Formula, Space group, Case, Method, Remark, Axial ¹⁸³W hyperfine coupling b (A∥ = a + 2b) [MHz]
monoclinic ZnGaInO4, P2/m, "complex formed by a Mg substitutional on Zn and a W substitutional on In (Mg_Zn–W_In), Ga and Zn ordered in rows, charge +1, spin 1, on the In site with 6 O at a mean 2.19 Å, about C1 symmetry, nucleus: W with 6 O at 2.02 to 2.12 Å, part of the defect and with the most spin", HSE06, "transition-metal guests' couplings missed their lab check; sensitive to the k-mesh; rough, as it's sensitive to the k-mesh; the orbital term is left out, and may be large; the isotropic part lacks core polarization; in a test radical the isotropic part was over 25% off the all-electron value", 16.7